DFT results

O1-NiO2 / r2SCAN+U+rVV10 / smallest splitting between the lowest and next conduction bands near the conduction band minimum 1.00 eV / electron effective mass in the lightest direction 0.78 mₑ / electron effective mass in the heaviest direction 1.25 mₑ / abs(Ec↑ − Ec↓) 0.00 eV / energy separation to the next conduction band at the CBM 1.16 eV / closest approach in energy of the top valence band to the next lower band around the VBM 0.59 eV
ZnHgSiO4 (I-4) / r2SCAN (remark: or more) / smallest splitting between the lowest and next conduction bands near the conduction band minimum 5.00 eV / energy separation to the next conduction band at the CBM 5.00 eV